Ni$_{50}$Y$_{50}$ glass | r2SCAN meta-GGA (remark: a learned potential made the glass) | vibrational specific heat (harmonic, T = 100 K) 0.252 J g⁻¹ K⁻¹ | vibrational specific heat (harmonic, T = 150 K) 0.294 J g⁻¹ K⁻¹ | vibrational specific heat (harmonic, T = 200 K) 0.312 J g⁻¹ K⁻¹ | vibrational specific heat (harmonic, T = 250 K) 0.321 J g⁻¹ K⁻¹ | vibrational specific heat (harmonic, T = 300 K) 0.326 J g⁻¹ K⁻¹ | vibrational specific heat (harmonic, T = 400 K) 0.331 J g⁻¹ K⁻¹
amorphous 49.6TiO$_2$–23.3Bi$_2$O$_3$–18Ta$_2$O$_5$–9La$_2$O$_3$ (mol%) | r2SCAN+rVV10 (remark: a learned potential made the glass) | vibrational specific heat (harmonic, T = 100 K) 0.150 J g⁻¹ K⁻¹ | vibrational specific heat (harmonic, T = 150 K) 0.216 J g⁻¹ K⁻¹ | vibrational specific heat (harmonic, T = 200 K) 0.265 J g⁻¹ K⁻¹ | vibrational specific heat (harmonic, T = 250 K) 0.301 J g⁻¹ K⁻¹ | vibrational specific heat (harmonic, T = 300 K) 0.328 J g⁻¹ K⁻¹ | vibrational specific heat (harmonic, T = 400 K) 0.362 J g⁻¹ K⁻¹
amorphous Zn51Ge30W19 oxide | r2SCAN+rVV10 (remark: a learned potential made the glass) | vibrational specific heat (harmonic, T = 500 K) 0.503 J g⁻¹ K⁻¹ | vibrational specific heat (harmonic, T = 600 K) 0.521 J g⁻¹ K⁻¹
amorphous 55.2ZrO$_2$–14.9La$_2$O$_3$–16.1SiO$_2$–13.8TiO$_2$ (mol%) | r2SCAN+rVV10 (remark: a learned potential made the glass) | vibrational specific heat (harmonic, T = 500 K) 0.532 J g⁻¹ K⁻¹ | vibrational specific heat (harmonic, T = 600 K) 0.551 J g⁻¹ K⁻¹
amorphous Co50Fe25Si25 | r2SCAN meta-GGA (remark: a learned potential made the glass; some cells are partly ordered) | vibrational specific heat (harmonic, T = 100 K) 0.237 J g⁻¹ K⁻¹ | vibrational specific heat (harmonic, T = 150 K) 0.335 J g⁻¹ K⁻¹ | vibrational specific heat (harmonic, T = 200 K) 0.390 J g⁻¹ K⁻¹ | vibrational specific heat (harmonic, T = 250 K) 0.422 J g⁻¹ K⁻¹ | vibrational specific heat (harmonic, T = 300 K) 0.442 J g⁻¹ K⁻¹ | vibrational specific heat (harmonic, T = 400 K) 0.463 J g⁻¹ K⁻¹
amorphous Ni65Ta30B5 | r2SCAN meta-GGA (remark: a learned potential made the glass; some cells are partly ordered) | vibrational specific heat (harmonic, T = 500 K) 0.260 J g⁻¹ K⁻¹ | vibrational specific heat (harmonic, T = 600 K) 0.262 J g⁻¹ K⁻¹
amorphous 87.6SiO$_2$–12.4B$_2$O$_3$ (mol%) | r2SCAN+rVV10 (remark: a learned potential made the glass) | vibrational specific heat (harmonic, T = 100 K) 0.274 J g⁻¹ K⁻¹ | vibrational specific heat (harmonic, T = 150 K) 0.424 J g⁻¹ K⁻¹ | vibrational specific heat (harmonic, T = 200 K) 0.552 J g⁻¹ K⁻¹ | vibrational specific heat (harmonic, T = 250 K) 0.662 J g⁻¹ K⁻¹ | vibrational specific heat (harmonic, T = 300 K) 0.756 J g⁻¹ K⁻¹ | vibrational specific heat (harmonic, T = 400 K) 0.905 J g⁻¹ K⁻¹
amorphous Hf52Ti26Zr22 oxide | r2SCAN+rVV10 (remark: a learned potential made the glass) | vibrational specific heat (harmonic, T = 500 K) 0.423 J g⁻¹ K⁻¹ | vibrational specific heat (harmonic, T = 600 K) 0.437 J g⁻¹ K⁻¹
amorphous 57Ta$_2$O$_5$–43Bi$_2$O$_3$ (mol%) | r2SCAN+rVV10 (remark: a learned potential made the glass) | vibrational specific heat (harmonic, T = 500 K) 0.304 J g⁻¹ K⁻¹ | vibrational specific heat (harmonic, T = 600 K) 0.313 J g⁻¹ K⁻¹
amorphous 58.3HfO$_2$–27.4SiO$_2$–10.9Y$_2$O$_3$–3.4La$_2$O$_3$ (mol%) | r2SCAN+rVV10 (remark: a learned potential made the glass) | vibrational specific heat (harmonic, T = 100 K) 0.143 J g⁻¹ K⁻¹ | vibrational specific heat (harmonic, T = 150 K) 0.213 J g⁻¹ K⁻¹ | vibrational specific heat (harmonic, T = 200 K) 0.268 J g⁻¹ K⁻¹ | vibrational specific heat (harmonic, T = 250 K) 0.309 J g⁻¹ K⁻¹ | vibrational specific heat (harmonic, T = 300 K) 0.341 J g⁻¹ K⁻¹ | vibrational specific heat (harmonic, T = 400 K) 0.383 J g⁻¹ K⁻¹
amorphous Sb58Ge5S37 | r2SCAN+rVV10 (remark: a learned potential made the glass) | vibrational specific heat (harmonic, T = 500 K) 0.284 J g⁻¹ K⁻¹ | vibrational specific heat (harmonic, T = 600 K) 0.285 J g⁻¹ K⁻¹
amorphous 42TiO$_2$–58TeO$_2$ (mol%) | r2SCAN+rVV10 (remark: a learned potential made the glass) | vibrational specific heat (harmonic, T = 100 K) 0.198 J g⁻¹ K⁻¹ | vibrational specific heat (harmonic, T = 150 K) 0.290 J g⁻¹ K⁻¹ | vibrational specific heat (harmonic, T = 200 K) 0.360 J g⁻¹ K⁻¹ | vibrational specific heat (harmonic, T = 250 K) 0.412 J g⁻¹ K⁻¹ | vibrational specific heat (harmonic, T = 300 K) 0.451 J g⁻¹ K⁻¹ | vibrational specific heat (harmonic, T = 400 K) 0.501 J g⁻¹ K⁻¹